Computed values

At the HISS level, Si substituting for C close to the interface of SiO$_{2}$ with the polar 4H-SiC surfaces (C-terminated (000$\bar{1}$) 4H-SiC/SiO$_{2}$ interface 2, site 3.0 Å from it on the 4H-SiC side, bonded to 4 Si) (remark: one site in one model; a metastable level in HSE06; the same calculation in HSE06 missed its lab check) shows a trap energy E$_{T}$ − E$_{V}$ for the -1/-2 transition, with E$_{V}$ of 4H-SiC of 3.42 eV.
According to HSE06, a Si dangling bond (backed by three C) near the interface of Al2O3 on 4H-SiC(0001) (0.9 Å into the 4H-SiC from interface 1, the Si face, (0001), of 4H-SiC against Al2O3) (remark: one site in one model; this method failed its lab check) has a trap energy E$_{T}$ − E$_{V}$ for the +1/0 transition, with E$_{V}$ of 4H-SiC of 1.66 eV and a trap energy E$_{T}$ − E$_{V}$ for the 0/-1 transition, with E$_{V}$ of 4H-SiC of 2.52 eV.